First-principles data

We ran r²SCAN+rVV10 on the reaction P=O + H2O → P(OH)-OH of one molecule with one P=O bond in BPSG with an atomic ratio B:P:Si = 3:2:14 (modeled as Si28B6P4O75) (at one 1.45 Å bond picked for a low transition state, with the attacked P bonded to 4 O, and the double bond's O to 1 P, at the transition state) (remark: the glass is a bond-switching model; other bonds change too; the highest of 2 saddles; a higher saddle may lie on the way) and found that its Bader charge on P at the site of attack is 3.76 e, its q_Bader(double-bond O) is -1.37 e, its Bader charge q of the O from the incoming molecule is -1.43 e and its partial charge (Bader) on the transferred H is 0.65 e.